formula, system, functional, remark, ΔETS relative to the clean surface (gas-phase reference for both) [eV]
reaction Si3H8* → SiH3SiH2* + SiH3* on Si-terminated C54-TiSi2(111) precovered with 1.7 C6H6 per nm², in-plane cell area 1.82 nm², optB88-vdW//rev-vdW-DF2, the same calculation in rev-vdW-DF2 missed its lab check on clean surfaces' barriers; it binds differently on the clean surface; the clean surface's cell may differ in width, 0.58
reaction Sc(MeCp)3* → Sc(MeCp)2* + (MeCp)* on Al/Sc-terminated Al3Sc(111) precovered with 2.5 CH3CH(CH2)CH3 per nm², in-plane cell area 2.03 nm², rev-vdW-DF2, "this method missed its lab check on clean surfaces' barriers; the barrier may be too high, as the path starts above the reactants' lowest state; only an estimate, as no saddle converged; the clean surface's value is doubtful", 0.60
reaction Rh(CH2CHCHCH2)(Cp)* → Rh(Cp)* + CH2CHCHCH2* on Rh(211) precovered with 7.9 O per nm², in-plane cell area 1.78 nm², r2SCAN+rVV10//rev-vdW-DF2, "the same calculation in rev-vdW-DF2 missed its lab check on clean surfaces' barriers; the surface itself rearranges; the layer rearranges into a higher form than its reference, and a lower one may exist; only an estimate, as no saddle converged; the slab's lower magnetic state isn't used; it binds differently on the clean surface", 2.31
reaction Co(acac)3* → Co(CH3C(O)CHC(CH2)O)(acac)2* + H* on Si-terminated CoSi2(111) precovered with 2.0 N(CH3)2 per nm², "1.49 nm² cell, acac: acetylacetonate", optB88-vdW//rev-vdW-DF2, the same calculation in rev-vdW-DF2 missed its lab check on clean surfaces' barriers; it binds differently on the clean surface, 0.18
the reaction (CH3)2NNH2* → CH3N(CH2)NH2* + H* on Mo(110) precovered with 1.7 C6H6 per nm², 1.75 nm² cell, optB88-vdW//rev-vdW-DF2, the same calculation in rev-vdW-DF2 missed its lab check on clean surfaces' barriers; the clean surface's cell may differ in width, 0.26
the reaction Ir(EtCp)(cod)* + O* → Ir(cyclo[C(CHCH3)CHCHCHCH])(cod)* + OH* on Ir(211) precovered with 7.7 O per nm², "1.82 nm² cell, cod: 1,5-cyclooctadiene", optB88-vdW//rev-vdW-DF2, the same calculation in rev-vdW-DF2 missed its lab check on clean surfaces' barriers; the clean surface was searched harder than the layer; it binds differently on the clean surface; the clean surface's cell may differ in width, 1.95
TaF5* → TaF4* + F* step on Si-terminated TaSi2(10-12) at a N(CH3)2 precoverage of 3.9 nm⁻², in-plane cell area 1.53 nm², optB88-vdW//rev-vdW-DF2, "the same calculation in rev-vdW-DF2 missed its lab check on clean surfaces' barriers; the layer rearranges into a higher form than its reference, and a lower one may exist; it binds differently on the clean surface", 1.10
"elementary step SiH2I2* → SiHI2* + H* on RuSi(110) (CsCl structure, Ru/Si termination) precovered with 14.4 Si nm⁻²", in-plane cell area 0.97 nm², r2SCAN+rVV10//rev-vdW-DF2, the same calculation in rev-vdW-DF2 missed its lab check on clean surfaces' barriers; the surface itself rearranges; it binds differently on the clean surface; the clean surface's value is doubtful, 1.93
the reaction Si3H8* → SiH3SiHSiH3* + H* on Si-terminated Mo3Si(110) precovered with 8.9 Cl per nm², 1.35 nm² cell, optB88-vdW//rev-vdW-DF2, "the same calculation in rev-vdW-DF2 missed its lab check on clean surfaces' barriers; the saddle has no imaginary mode on a rigid slab; the layer rearranges into a higher form than its reference, and a lower one may exist; the barrier may be too low, as DFT didn't follow the whole path; the saddle is mainly another motion than the bond's breaking; it binds differently on the clean surface", 3.58
AlH3(N(CH3)3)(a) → AlH3(a) + N(CH3)3(a) over Ru (0001) at a F precoverage of 11.8 per nm², in-plane cell area 1.02 nm², RPBE//rev-vdW-DF2, "only an estimate, as no saddle converged; the clean surface's value is doubtful", 0.77
Si3H8* → SiH3SiH2SiH2* + H* on Si-terminated NbSi2(10-12) with 13.7 Si/nm² preadsorbed, in-plane cell area 1.53 nm², RPBE//rev-vdW-DF2, the layer has a lower arrangement that the search missed; it binds differently on the clean surface, 1.25
reaction SiHCl3* → SiCl3* + H* on Si-terminated tetragonal WSi2(112) precovered with 4.8 CH3 per nm², in-plane cell area 1.24 nm², optB88-vdW//rev-vdW-DF2, "the same calculation in rev-vdW-DF2 missed its lab check on clean surfaces' barriers; the layer rearranges into a higher form than its reference, and a lower one may exist; it binds differently on the clean surface", 1.13
the reaction Al(CH3)3* → Al(CH3)2* + CH3* on Al-terminated RuAl(100) precovered with 1.9 chd per nm², "1.61 nm² cell, chd: 1,3-cyclohexadiene", rev-vdW-DF2, this method missed its lab check on clean surfaces' barriers; the clean surface's cell may differ in width, -0.12
the reaction SiH3CH3* → CH3* + SiH3* on Co/Si-terminated CoSi(100) precovered with 3.2 Me-amd per nm², "1.56 nm² cell, Me-amd: N,N'-dimethylacetamidinate", r2SCAN+rVV10//rev-vdW-DF2, the same calculation in rev-vdW-DF2 missed its lab check on clean surfaces' barriers; the layer has a lower arrangement that the search missed; the clean surface was searched harder than the layer; the slab's lower magnetic state isn't used; the clean surface's cell may differ in width; the clean surface's value is doubtful, 1.07
reaction Ni(tmeda)Cl2* → Ni(CH3N(CH2)CH2CH2N(CH3)CH3)Cl2* + H* on Al/Ni-terminated NiAl(110) precovered with 7.3 CH3 per nm², "1.64 nm² cell, tmeda: tetramethylethylenediamine", RPBE//rev-vdW-DF2, "may be bound too weakly, as this method favours another spin; further bonds break past the saddle", 0.79
the reaction H2* → 2 H* on Si-terminated NiSi2(111) precovered with 7.8 Cl per nm², 1.15 nm² cell, optB88-vdW//rev-vdW-DF2, "the same calculation in rev-vdW-DF2 missed its lab check on clean surfaces' barriers; a stray imaginary mode, so a lower structure may lie near; DFT didn't follow the whole path; it binds differently on the clean surface", 0.36